DFT results

| Compound | Symmetry | Method | Result |
|---|---|---|---|
| TbNi2P | Pnma, #62 | r²SCAN | ρ 8.82 g/cc; energy relative to competing phases 147 meV atom⁻¹; N(E_F) 0.34 per eV per atom |
| W3Ga | P4/nmm, #129 | r²SCAN | ρ 16.56 g/cc; energy relative to competing phases 100 meV atom⁻¹; cohesive energy 6.61 eV/atom; N(E_F) 0.52 per eV per atom |
| LiNb2S4 | C2/m | r2SCAN+rVV10 | ρ 4.24 g/cc; energy relative to competing phases 96 meV atom⁻¹; cohesive energy 5.26 eV/atom; N(E_F) 0.29 per eV per atom |
| BeAl2C2 | P63/mmc, #194 | r²SCAN | ρ 2.85 g/cc; energy relative to competing phases 132 meV atom⁻¹; cohesive energy 5.35 eV/atom |